First-principles data

r2SCAN+rVV10 run on clean α-Al2O3(0001) surface with an adsorbed Zn_4 cluster, not reacted with the substrate (remark: this method missed its lab check; the flat form isn't level) finished: energy of the heaped or upright form less the flat-lying form = -0.07 eV
rev-vdW-DF2 run on a 4-atom Pd cluster on bare monoclinic HfO2(-111), unreacted with the surface (remark: the same calculation in r2SCAN+rVV10 missed its lab check) finished: energy of the heaped or upright form less the flat-lying form = -0.45 eV